Computed values

ωB97M-V without VV10//ωB97X-D3(BJ) gives gaseous IrH2Cl2 (name: dichlorodihydridoiridium) (remark: not checked against measurements) an orientationally averaged static electronic polarizability of 10.8 Å3.
DD-RSH-CAM gives an interstitial K atom (K$_{\mathrm{i}}$) in IGZO [R3m, rhombohedral] a shortest K–O separation, defect charge +1 of 2.27 Å.
r2SCAN + Landauer transport gives Cu substituting for Al at the Σ9 (221)[1-10] symmetric tilt grain boundary in CsCl-type NiAl (4.06 solute atoms per nm²) (remark: this method missed its lab check on pure metals' clean boundaries; a lower structure may exist; may not be converged) a solute-induced increase in specific grain boundary resistance of 0 fΩ m², an AR of 1.12 fΩ m², a mean electron reflectivity of 54.3 % and a G/A (Landauer) of 0.4854 ×10¹⁵ S/m².
B3LYP-D4/C-PCM predicts that the second transition state in the aqueous cleavage of the Si-N bond of Si(NH2)(OH)2-NH2 (a cluster model of silicon nitride) by HF with H3O⁺ (3 further explicit waters, etchant at 1 mol/L, its parts already together, associative path; at this point: 2 H transfers) has a Si–N distance to the leaving group of 1.854 Å and an imaginary frequency magnitude of 452 cm-1.
DD-RSH-CAM predicts that La on In's site in wurtzite InN [P63mc] has a shortest La–N separation, defect charge 0 of 2.33 Å and an off-center distance of the La dopant, charge state 0 of 0.03 Å.
r2SCAN on r2SCAN+rVV10 geometries predicts that a Co atom (in C6H5CoO; bonded to 6 C, and to 3 W of the surface) of the adsorbed product of the step CoCp(CO)2 → Co(C5H5)(CO)* + CO* on pristine W(110) (coverage 0.88 per nm²) (remark: the product may have lower forms) has a Co Bader charge (ground state) of 0.16 e, a Bader charge of Co with the core hole (hole charge included) of 0.12 e and an increase in the adsorbate's Bader electron population with the core hole (an overestimate of the charge transfer) of 0.96.
DFT (PBEsol) gives Pt on Si's site in 4H-SiC [P63mc] (4H polytype, hexagonal (h) Si site, charge -1, 3 unpaired electrons) (remark: its small supercell probably lowers the symmetry; from a small supercell, whose images affect the defect strongly) a nearest-neighbor Pt–C distance (3 C atoms) of 2.06 Å, a Pt–C stretching force constant for the 3 nearest C neighbors of 9.3 eV/Å², a Pt–C distance (4th nearest C atom) of 2.08 Å and a k$_{stretch}$(Pt–C) for the 4th nearest C of 8.8 eV/Å².
HSE06 hybrid DFT predicts that an O-vacancy complex (OC–VC) in carbon [Fd-3m, cubic] (charge -2, spin 1, about Cs symmetry, nucleus: C with 4 C at 1.53 to 1.55 Å, 2.43 Å from the atom with the most spin) has an A(¹³C) principal value (smallest in magnitude) of 12.9 MHz, a ¹³C hyperfine principal value A$_2$ (intermediate in magnitude) of 13.0 MHz, a largest-magnitude principal value of the ¹³C hyperfine tensor of 18.7 MHz and a core spin-polarisation contribution to the ¹³C Fermi contact term of -1.70 MHz.
r2SCAN-D4//PBE0-D3(BJ) predicts that the gas-phase reaction [GaMe3]2 → 2 GaMe3 has a dissociation enthalpy at 298 K of 33.3 kJ mol⁻¹.
r2SCAN+rVV10//rev-vdW-DF2 predicts that the reaction Ru(tmm)(CO)3* + O* → Ru(CH2C(CH)CH2)(CO)3* + OH* on Ru(0001) (tmm: trimethylenemethane) (remark: the same calculation in rev-vdW-DF2 missed its lab check) has a ΔE‡ from the separately adsorbed reactants of 1.60 eV.
optB88-vdW//rev-vdW-DF2 predicts that CH3F adsorbed on Si-terminated IrSi(011) (axes b < a < c) (remark: the same calculation in rev-vdW-DF2 missed its lab check) has a ΔE$_{ads}$ (negative for stable adsorption) of -0.35 eV and a formation energy relative to CH$_4$(g), HF(g) and H$_2$(g) of 0.72 eV.
r2SCAN+rVV10 predicts that the reaction Ta-O + NH3 → Ta-NH2 + H-O of one molecule with one Ta-O bond in amorphous-phase Ta$_2$O$_5$ (at one 1.92 Å bond picked for a low product, with the attacked Ta bonded to 5 O, and the leaving O to 2 Ta at an angle of 153° to the bond, with the molecule beside it, before it reacts) (remark: a learned potential made the glass) has a Ta–O distance (attacked atom to leaving atom) of 1.96 Å, a distance between the attacked Ta and the N of the molecule of 2.21 Å, a N(molecule)–H(transferred) distance of 1.02 Å and a distance between the leaving-group oxygen and the transferring hydrogen of 2.64 Å.